Computed values

tantalum digermanide (TaGe2) (space group P3212); SG4 (remark: doubtful: the average over energy may be far from the value at the Fermi level itself, and can even change the other way); density of states within about 0.4 eV of the Fermi energy: 0.320 states/eV per atom
CaIr2Sn2 (space group Cmme), zirconium substituting for calcium (ZrCa), 1 out of 6; HSE03; density of states within about 0.4 eV of the Fermi energy: 0.355 states/eV per atom
La5AuSn2 (space group Pbam), arsenic substituting for tin (AsSn), 1 out of 8; HSEsol; density of states within about 0.4 eV of the Fermi energy: 0.717 states/eV per atom
CaAu2Al (space group P63/mmc), hafnium substituting for calcium (HfCa), 1 out of 8; mBEEF; density of states within about 0.4 eV of the Fermi energy: 0.361 states/eV per atom
Ti3V2CN4 (space group I4mm), neutral V vacancy (next to 6 N), 50-atom cell; r²SCAN; density of states within about 0.4 eV of the Fermi energy: 0.459 states/eV per atom
NbAu2 (space group P6/mmm), magnesium substituting for gold (MgAu), 1 out of 18; GGA-PBEsol; density of states within about 0.4 eV of the Fermi energy: 0.442 states/eV per atom
copper germanium telluride (Cu2GeTe3) (space group Cm); r²SCAN; density of states within about 0.4 eV of the Fermi energy: 0.193 states/eV per atom
Mg2YIn3 (space group C2/m), tin substituting for indium (SnIn) (next to 4 In, 4 Mg and 4 Y), 1 out of 18; HSE; density of states within about 0.4 eV of the Fermi energy: 0.340 states/eV per atom
AlNbCN (space group P3m1), neutral interstitial niobium (Nb(i)), periodic cell with 36 atoms; r²SCAN; density of states within about 0.4 eV of the Fermi energy: 0.241 states/eV per atom
Sr3Pd4Sn7 (space group P-1), silver substituting for palladium (AgPd) (5-fold site), 1 out of 8; GGA-PBEsol; density of states within about 0.4 eV of the Fermi energy: 0.450 states/eV per atom
La2Ni2SbP (space group P-6m2), neutral phosphorus vacancy (VP), periodic cell with 24 atoms; GGA-PBEsol; density of states within about 0.4 eV of the Fermi energy: 0.637 states/eV per atom
ScNi7 (space group P-6m2), iron substituting for nickel (FeNi) (site 3 of 3), 1 out of 21; GGA-PBEsol; density of states within about 0.4 eV of the Fermi energy: 1.262 states/eV per atom; spin polarisation near the Fermi level: -38.20 %; net spin magnetisation per cell: 9.348 Bohr magnetons; largest atomic spin magnetic moment: 2.683 Bohr magnetons
Zn2Al3 (space group P-3m1); r²SCAN; density of states within about 0.4 eV of the Fermi energy: 0.337 states/eV per atom
Y2RuIn3 (space group P63/mmc); r2SCAN+SOC; density of states within about 0.4 eV of the Fermi energy: 0.524 states/eV per atom
ScTiAl6 (space group P4/mmm), neutral aluminum vacancy (VAl) (next to 8 Al, 2 Sc and 2 Ti), periodic cell with 32 atoms; GGA-PBEsol; density of states within about 0.4 eV of the Fermi energy: 0.384 states/eV per atom
BaPtAl6 (space group P4/mmm), neutral Pt interstitial, 32-atom cell; M06-SX; density of states within about 0.4 eV of the Fermi energy: 0.214 states/eV per atom